We ran PET-OMAD-S (machine-learned potential) on W2Ru5Ir [Amm2, orthorhombic] and found that its incompressibility is 318 GPa.

We ran PET-OMat-S (machine-learned potential) on Ru2PtAl3 [Cmmm, orthorhombic] and found that its incompressibility is 195 GPa.

When Ca2MnNi2 [C2/m, monoclinic] is calculated with r2SCAN meta-GGA, the incompressibility is 62 GPa.

We ran rVV10 on PbGe2SeTe2 [P3m1] and found that its incompressibility is 34 GPa.

When ZrTaRu2 [P4/mmm, tetragonal] is calculated with DFT (PBEsol), the incompressibility is 224 GPa.

We ran DFT-LDA on La4SeO3 [Pm-3m, cubic] and found that its incompressibility is 117 GPa.

We ran DFT (PBEsol) on BeInAlTe2Se2 [C2] and found that its incompressibility is 40 GPa.

We ran DFT (PBEsol) on GaSiP [R3m] and found that its incompressibility is 86 GPa.

When MgZn2Se3 [P3m1, trigonal] is calculated with DFT (PBEsol), the incompressibility is 59 GPa.

We ran MACE-MPA-0 (machine-learned potential) on Rb2AsPS4 [P1, triclinic] and found that its incompressibility is 12 GPa.

When MoRh [P-6m2] is calculated with DFT (PBEsol), the incompressibility is 291 GPa.

We ran DFT (PBEsol) on WRh [Pmma, orthorhombic] and found that its incompressibility is 320 GPa.

We ran DFT (PBEsol) on InNbF6 [Fm-3m] and found that its incompressibility is 16 GPa.

When LaCu3B [Pm-3m, cubic] is calculated with PET-OMAD-S (machine-learned potential), the incompressibility is 107 GPa.

We ran HSE06 hybrid DFT on MgSc2Ag [Fm-3m, cubic] and found that its incompressibility is 66 GPa.

When Mg3Te2Se [Immm, orthorhombic] is calculated with PBEsol+D3(BJ), the incompressibility is 59 GPa.

When Pt2AgCu [P4mm, tetragonal] is calculated with EAM (force field), the incompressibility is 171 GPa.

We ran PET-OMat-S (machine-learned potential) on AuCuInGaSe4 [I-4, tetragonal] and found that its incompressibility is 55 GPa.

We ran MACE-MPA-0 (machine-learned potential) on ordered MgSn0.5Si0.5P2 [I-4, tetragonal] and found that its incompressibility is 77 GPa.

We ran DFT (PBEsol) on NbInO2 [R-3m, rhombohedral] and found that its incompressibility is 77 GPa.

When Al2Si2SO5 [Cm, monoclinic] is calculated with SevenNet-0 (machine-learned potential), the incompressibility is 98 GPa.

We ran PET-OMAD-S (machine-learned potential) on GaB3N4 [P-43m, cubic] and found that its incompressibility is 307 GPa.

We ran MACE-MPA-0 (machine-learned potential) on Pb2AlNbO6 [Fm-3m, cubic] and found that its incompressibility is 160 GPa.

When MnFeAl2 [P4/mmm] is calculated with DFT (PBEsol), the incompressibility is 168 GPa.

We ran DFT (PBEsol) on Cd2Ga2O5 [R3m, rhombohedral] and found that its incompressibility is 145 GPa.

We ran PET-OMat-S (machine-learned potential) on BaCa2S3 [Immm, orthorhombic] and found that its incompressibility is 49 GPa.

When HfTaMo2C4 [Cmmm, orthorhombic] is calculated with DFT (PBEsol), the incompressibility is 324 GPa.

When ZrPtPdZn [F-43m] is calculated with HSE06 hybrid DFT, the incompressibility is 165 GPa.

When Ta2NbHfN4 [Pmm2] is calculated with DFT (PBEsol), the incompressibility is 323 GPa.

When Sc5Co4Fe [P4/mmm, tetragonal] is calculated with PET-OMat-S (machine-learned potential), the incompressibility is 114 GPa.

We ran PET-MAD-S 1.6 (machine-learned potential) on KAgZnSeS [P-1, triclinic] and found that its incompressibility is 23 GPa.

We ran DFT (PBEsol) on Ni2CuIn [I-4m2] and found that its incompressibility is 164 GPa.